Computed values

At the transition-state theory with Eckart tunneling on PBE0-D3(BJ)//ωB97X-D3(BJ) level, the gas-phase reaction Zr(N(CH3)2)4 + cyclo[NHSiH2NHSiH2] → Zr(cyclo[NSiH2NHSiH2])(N(CH3)2)3 + HN(CH3)2 (second reactant: a molecular model of a silazane ring of two Si; surface modeled: silicon nitride) (remark: not checked against measurements; a structure keeps a stray imaginary mode; overstated, as the saddle lies below the reactants) shows a log₁₀[k_∞(100 °C)/(cm³ molec⁻¹ s⁻¹)] of -14.5, a log₁₀[k_∞(200 °C)/(cm³ molec⁻¹ s⁻¹)] of -14.7, a log₁₀[k_∞(300 °C)/(cm³ molec⁻¹ s⁻¹)] of -14.9 and a log₁₀[k_∞(400 °C)/(cm³ molec⁻¹ s⁻¹)] of -14.9.
According to transition-state theory with Eckart tunneling on CCSD(T)//ωB97X-D3(BJ), the gas-phase reaction HCl + Si(OH)3(Si(OH)3) → SiH(OH)3 + SiCl(OH)3 (second reactant: a molecular model of an oxygen vacancy, which is an Si-Si bond; surface modeled: silica) (remark: not checked against measurements) has a log₁₀[k_∞(100 °C)/(cm³ molec⁻¹ s⁻¹)] of -26.6, a log₁₀[k_∞(200 °C)/(cm³ molec⁻¹ s⁻¹)] of -23.9, a log₁₀[k_∞(300 °C)/(cm³ molec⁻¹ s⁻¹)] of -22.1 and a log₁₀[k_∞(400 °C)/(cm³ molec⁻¹ s⁻¹)] of -20.8.